First-principles data

At the DFT-HSE06 level, a near-interface Ge vacancy in GeO₂/Ge(001) (site with 4 bonded Ge neighbours, 5.1 Å into Ge from interface 1) (remark: one site in one model; this method missed its lab check) shows an isotropic 73Ge hyperfine parameter at the most spin-polarized atom in charge state +1 of -138.4 MHz.